* KNaZnS2 [C2/c]: r2SCAN+rVV10 field gradient Vzz (S) -4.56 ×10²¹ V/m², field gradient's asymmetry (S) 0.82, quadrupole coupling size (S) 7.65 MHz, highest NQR line (S) 4.23 MHz
* Zr2MnPt [P4/mmm]: r²SCAN sizes of spin moments (with spin-orbit coupling, Zr) 0.44 μB, sizes of spin moments (with spin-orbit coupling, Mn) 3.51 μB
* Ce2AlVO6 [P21/c]: r2SCAN+U volume 11.4 Å³/atom
* Am2O2Br [C2/m]: r²SCAN bulk modulus 57 GPa